formula	symmetry	system	method	remark	result
CuCl	Pa-3	electrons	HSE06 + SOC	-	thermopower S with 1e+18 carriers/cm³ at 900 K -482 μV/K; thermopower S with 1e+19 carriers/cm³ at 900 K -288 μV/K; thermopower S with 1e+20 carriers/cm³ at 900 K -118 μV/K
Ca4MgAl2Si3O14	P1	electrons	r2SCAN + SOC	-	thermopower S with 1e+18 carriers/cm³ at 900 K -544 μV/K; thermopower S with 1e+19 carriers/cm³ at 900 K -347 μV/K; thermopower S with 1e+20 carriers/cm³ at 900 K -164 μV/K
orthorhombic magnesium tin nitride	-	p-type conduction	r2SCAN + SOC	-	thermopower S with 1e+18 carriers/cm³ at 900 K 765 μV/K; thermopower S with 1e+19 carriers/cm³ at 900 K 568 μV/K; thermopower S with 1e+20 carriers/cm³ at 900 K 372 μV/K; thermopower S with 1e+21 carriers/cm³ at 900 K 195 μV/K
tetragonal gallium(III) selenide	I4_1md	p-type conduction	r2SCAN + SOC	-	thermopower S with 1e+18 carriers/cm³ at 900 K 686 μV/K; thermopower S with 1e+19 carriers/cm³ at 900 K 489 μV/K; thermopower S with 1e+20 carriers/cm³ at 900 K 298 μV/K; thermopower S with 1e+21 carriers/cm³ at 900 K 134 μV/K
tetragonal TiGeO4	I-4m2	p-type conduction	r2SCAN + SOC	-	thermopower S with 1e+18 carriers/cm³ at 900 K 870 μV/K; thermopower S with 1e+19 carriers/cm³ at 900 K 672 μV/K; thermopower S with 1e+20 carriers/cm³ at 900 K 474 μV/K; thermopower S with 1e+21 carriers/cm³ at 900 K 284 μV/K
orthorhombic barium magnesium bismuth antimonide Ba2MgBiSb	Cmc2_1	mobile electrons	HSE06 + SOC	-	thermopower S with 1e+18 carriers/cm³ at 900 K -482 μV/K; thermopower S with 1e+19 carriers/cm³ at 900 K -354 μV/K; thermopower S with 1e+20 carriers/cm³ at 900 K -174 μV/K; thermopower S with 1e+21 carriers/cm³ at 900 K -69 μV/K
Nd2O2Se	P-3m1	holes	HSE06	-	thermopower S with 1e+18 carriers/cm³ at 900 K 703 μV/K; thermopower S with 1e+19 carriers/cm³ at 900 K 505 μV/K; thermopower S with 1e+20 carriers/cm³ at 900 K 308 μV/K; thermopower S with 1e+21 carriers/cm³ at 900 K 122 μV/K
orthorhombic strontium palladium phosphide Sr2Pd3P3	Immm	mobile electrons	r2SCAN + SOC	The undoped crystal's own electrons and holes change the coefficient by 10 μV/K or more up to 10²¹ per cm³ at 300 K, up to 10²¹ at 600 K and up to 10²¹ at 900 K, and the second set's often at heavier doping and lower temperature too. Those values, of which some even have their sign reversed, hang on the overlap, and on giving electrons and holes the same relaxation time. r2SCAN can close a real gap. HSE06 gives these bands no gap	thermopower S with 1e+18 carriers/cm³ at 900 K -2 μV/K; thermopower S with 1e+19 carriers/cm³ at 900 K -2 μV/K; thermopower S with 1e+20 carriers/cm³ at 900 K -2 μV/K; thermopower S with 1e+21 carriers/cm³ at 900 K -3 μV/K
orthorhombic calcium gallium antimonide Ca5Ga2Sb6	Pbam	mobile electrons	HSE06 + SOC	-	thermopower S with 1e+18 carriers/cm³ at 900 K -43 μV/K; thermopower S with 1e+19 carriers/cm³ at 900 K -109 μV/K; thermopower S with 1e+20 carriers/cm³ at 900 K -170 μV/K; thermopower S with 1e+21 carriers/cm³ at 900 K -38 μV/K
M-yttrium tantalate	-	mobile electrons	HSE06 + SOC	-	thermopower S with 1e+18 carriers/cm³ at 900 K -771 μV/K; thermopower S with 1e+19 carriers/cm³ at 900 K -572 μV/K; thermopower S with 1e+20 carriers/cm³ at 900 K -375 μV/K; thermopower S with 1e+21 carriers/cm³ at 900 K -183 μV/K
Cd(N2H5)2(SO4)2	P-1	holes	r2SCAN + SOC	-	thermopower S with 1e+18 carriers/cm³ at 900 K 797 μV/K; thermopower S with 1e+19 carriers/cm³ at 900 K 599 μV/K; thermopower S with 1e+20 carriers/cm³ at 900 K 400 μV/K; thermopower S with 1e+21 carriers/cm³ at 900 K 204 μV/K
layered perovskite RbLaNb2O7	Imma	mobile electrons	r2SCAN + SOC	-	thermopower S with 1e+18 carriers/cm³ at 900 K -644 μV/K; thermopower S with 1e+19 carriers/cm³ at 900 K -446 μV/K; thermopower S with 1e+20 carriers/cm³ at 900 K -248 μV/K; thermopower S with 1e+21 carriers/cm³ at 900 K -67 μV/K
monoclinic SrCF	C2/m	p-type conduction	r2SCAN + SOC	The holes are so heavy that they may hop rather than move in bands, which the calculation assumes	thermopower S with 1e+18 carriers/cm³ at 900 K 867 μV/K; thermopower S with 1e+19 carriers/cm³ at 900 K 669 μV/K; thermopower S with 1e+20 carriers/cm³ at 900 K 470 μV/K; thermopower S with 1e+21 carriers/cm³ at 900 K 270 μV/K
Ge4Te3Se	R3m	electrons	HSE06 + SOC	-	thermopower S with 1e+18 carriers/cm³ at 900 K 98 μV/K; thermopower S with 1e+19 carriers/cm³ at 900 K -118 μV/K; thermopower S with 1e+20 carriers/cm³ at 900 K -176 μV/K; thermopower S with 1e+21 carriers/cm³ at 900 K -125 μV/K
tetragonal Zr-Pd-In-Bi compound Zr2Pd2InBi	I-42d	mobile electrons	r2SCAN + SOC	The undoped crystal's own electrons and holes change the coefficient by 10 μV/K or more up to 10¹⁹ per cm³ at 600 K and up to 10²⁰ at 900 K, and the second set's often at heavier doping and lower temperature too. Those values hang on the gap, and on giving electrons and holes the same relaxation time. HSE06 gives these bands a gap of 0.56 eV	thermopower S with 1e+18 carriers/cm³ at 900 K -130 μV/K; thermopower S with 1e+19 carriers/cm³ at 900 K -205 μV/K; thermopower S with 1e+20 carriers/cm³ at 900 K -287 μV/K; thermopower S with 1e+21 carriers/cm³ at 900 K -125 μV/K
monoclinic niobium dioxide	P2/c	mobile electrons	r2SCAN + SOC	The undoped crystal's own electrons and holes change the coefficient by 10 μV/K or more up to 10²¹ per cm³ at 300 K, up to 10²¹ at 600 K and up to 10²¹ at 900 K, and the second set's often at heavier doping and lower temperature too. Those values, of which some even have their sign reversed, hang on the overlap, and on giving electrons and holes the same relaxation time. r2SCAN can close a real gap	thermopower S with 1e+18 carriers/cm³ at 900 K -5 μV/K; thermopower S with 1e+19 carriers/cm³ at 900 K -6 μV/K; thermopower S with 1e+20 carriers/cm³ at 900 K -7 μV/K; thermopower S with 1e+21 carriers/cm³ at 900 K -22 μV/K
cubic tantalum manganese iron germanide TaMnFeGe	F-43m	mobile electrons	r2SCAN + SOC	The undoped crystal's own electrons and holes change the coefficient by 10 μV/K or more up to 10¹⁹ per cm³ at 600 K and up to 10²⁰ at 900 K, and the second set's often at heavier doping and lower temperature too. Those values, of which some even have their sign reversed, hang on the gap, and on giving electrons and holes the same relaxation time. HSE06 gives these bands a gap of 1.21 eV	thermopower S with 1e+18 carriers/cm³ at 900 K 187 μV/K; thermopower S with 1e+19 carriers/cm³ at 900 K 70 μV/K; thermopower S with 1e+20 carriers/cm³ at 900 K -402 μV/K; thermopower S with 1e+21 carriers/cm³ at 900 K -289 μV/K
zinc-blende aluminum phosphide	-	mobile electrons	r2SCAN + SOC	-	thermopower S with 1e+18 carriers/cm³ at 900 K -607 μV/K; thermopower S with 1e+19 carriers/cm³ at 900 K -409 μV/K; thermopower S with 1e+20 carriers/cm³ at 900 K -220 μV/K; thermopower S with 1e+21 carriers/cm³ at 900 K -83 μV/K
rhombohedral bismuth magnesium indium oxide BiMg2InO6	R3	p-type conduction	r2SCAN + SOC	-	thermopower S with 1e+18 carriers/cm³ at 900 K 881 μV/K; thermopower S with 1e+19 carriers/cm³ at 900 K 683 μV/K; thermopower S with 1e+20 carriers/cm³ at 900 K 485 μV/K; thermopower S with 1e+21 carriers/cm³ at 900 K 287 μV/K
Cu2HgSnS4	Pmn21	electrons	HSE06 + SOC	-	thermopower S with 1e+18 carriers/cm³ at 900 K -353 μV/K; thermopower S with 1e+19 carriers/cm³ at 900 K -194 μV/K; thermopower S with 1e+20 carriers/cm³ at 900 K -73 μV/K
monoclinic potassium chlorochromate	P2_1/c	mobile electrons	r2SCAN + SOC	The electrons are so heavy that they may hop rather than move in bands, which the calculation assumes	thermopower S with 1e+18 carriers/cm³ at 900 K -864 μV/K; thermopower S with 1e+19 carriers/cm³ at 900 K -666 μV/K; thermopower S with 1e+20 carriers/cm³ at 900 K -468 μV/K; thermopower S with 1e+21 carriers/cm³ at 900 K -270 μV/K
B4 magnesium selenide	-	p-type conduction	r2SCAN + SOC	-	thermopower S with 1e+18 carriers/cm³ at 900 K 749 μV/K; thermopower S with 1e+19 carriers/cm³ at 900 K 551 μV/K; thermopower S with 1e+20 carriers/cm³ at 900 K 356 μV/K; thermopower S with 1e+21 carriers/cm³ at 900 K 181 μV/K
orthorhombic calcium lead hydride Ca3PbH2	Cmcm	mobile electrons	HSE06 + SOC	-	thermopower S with 1e+18 carriers/cm³ at 900 K -128 μV/K; thermopower S with 1e+19 carriers/cm³ at 900 K -186 μV/K; thermopower S with 1e+20 carriers/cm³ at 900 K -133 μV/K
BiTaO4	Pnc2	electrons	r2SCAN + SOC	-	thermopower S with 1e+18 carriers/cm³ at 900 K -772 μV/K; thermopower S with 1e+19 carriers/cm³ at 900 K -574 μV/K; thermopower S with 1e+20 carriers/cm³ at 900 K -376 μV/K; thermopower S with 1e+21 carriers/cm³ at 900 K -184 μV/K
Ba4Hf3S10	I4/mmm	holes	r2SCAN + SOC	The undoped crystal's own electrons and holes change the coefficient by 10 μV/K or more up to 10¹⁹ per cm³ at 900 K, and the second set's often at heavier doping and lower temperature too. Those values hang on the gap, and on giving electrons and holes the same relaxation time. r2SCAN usually makes a gap too narrow. HSE06 gives these bands a gap of 1.43 eV	thermopower S with 1e+18 carriers/cm³ at 900 K 56 μV/K; thermopower S with 1e+19 carriers/cm³ at 900 K 557 μV/K; thermopower S with 1e+20 carriers/cm³ at 900 K 377 μV/K; thermopower S with 1e+21 carriers/cm³ at 900 K 179 μV/K
As2O5	P212121	electrons	HSE06 + SOC	-	thermopower S with 1e+18 carriers/cm³ at 900 K -520 μV/K; thermopower S with 1e+19 carriers/cm³ at 900 K -323 μV/K; thermopower S with 1e+20 carriers/cm³ at 900 K -144 μV/K
B1 barium selenide	-	p-type conduction	HSE06 + SOC	-	thermopower S with 1e+18 carriers/cm³ at 900 K 731 μV/K; thermopower S with 1e+19 carriers/cm³ at 900 K 533 μV/K; thermopower S with 1e+20 carriers/cm³ at 900 K 340 μV/K; thermopower S with 1e+21 carriers/cm³ at 900 K 176 μV/K
monoclinic Ca2InSbO6	P2_1/c	p-type conduction	r2SCAN + SOC	The holes are so heavy that they may hop rather than move in bands, which the calculation assumes	thermopower S with 1e+18 carriers/cm³ at 900 K 862 μV/K; thermopower S with 1e+19 carriers/cm³ at 900 K 663 μV/K; thermopower S with 1e+20 carriers/cm³ at 900 K 465 μV/K; thermopower S with 1e+21 carriers/cm³ at 900 K 268 μV/K
wurtzite Ge0.5Si0.5	-	mobile electrons	r2SCAN + SOC	The undoped crystal's own electrons and holes change the coefficient by 10 μV/K or more up to 10¹⁸ per cm³ at 600 K and up to 10¹⁹ at 900 K, and the second set's often at heavier doping and lower temperature too. Those values hang on the gap, and on giving electrons and holes the same relaxation time. r2SCAN usually makes a gap too narrow. HSE06 gives these bands a gap of 0.91 eV	thermopower S with 1e+18 carriers/cm³ at 900 K -272 μV/K; thermopower S with 1e+19 carriers/cm³ at 900 K -490 μV/K; thermopower S with 1e+20 carriers/cm³ at 900 K -341 μV/K; thermopower S with 1e+21 carriers/cm³ at 900 K -152 μV/K
trigonal mercuric bromide	P-3m1	p-type conduction	r2SCAN + SOC	-	thermopower S with 1e+18 carriers/cm³ at 900 K 856 μV/K; thermopower S with 1e+19 carriers/cm³ at 900 K 658 μV/K; thermopower S with 1e+20 carriers/cm³ at 900 K 461 μV/K; thermopower S with 1e+21 carriers/cm³ at 900 K 270 μV/K
orthorhombic calcium indium bromide CaInBr3	Cmcm	mobile electrons	HSE06 + SOC	-	thermopower S with 1e+18 carriers/cm³ at 900 K -673 μV/K; thermopower S with 1e+19 carriers/cm³ at 900 K -476 μV/K; thermopower S with 1e+20 carriers/cm³ at 900 K -293 μV/K; thermopower S with 1e+21 carriers/cm³ at 900 K -144 μV/K
monoclinic barium copper sulfide Ba2Cu2S3	C2/m	mobile electrons	HSE06 + SOC	-	thermopower S with 1e+18 carriers/cm³ at 900 K -600 μV/K; thermopower S with 1e+19 carriers/cm³ at 900 K -402 μV/K; thermopower S with 1e+20 carriers/cm³ at 900 K -213 μV/K; thermopower S with 1e+21 carriers/cm³ at 900 K -75 μV/K